{"formula": "Be6SiC4", "sg": "P-4m2", "xc": "r2SCAN", "bulk elastic modulus [GPa]": 210}